DFT results

InGa2Al3As5P (Cm) | PW91 (remark: doubtful: it includes the strain energy of another functional's geometry) | InGa₂Al₃P₆–InGa₂Al₃As₆ mixing energy (Cm endmembers as reference) 2.592 meV per atom